Simulation summary

| Formula | Space group | System | Method | Result |
|---|---|---|---|---|
| Mn2SiO4 | Pnma | (110) surface, ending in 2 O over SiO | r²SCAN+U | energy of filled surface states above the top of the valence band 0.79 eV; unoccupied surface-state position below the conduction band edge 0.41 eV; isotropic part of the surface stress tensor (positive for tension) -0.1 N/m |
| Ba$_3$V$_2$O$_7$(112) surface | I4/mmm, no. 139 | top layer BaO, then 2 O | r²SCAN+U | energy of filled surface states above the top of the valence band 0.37 eV; isotropic part of the surface stress tensor (positive for tension) -1.0 N/m |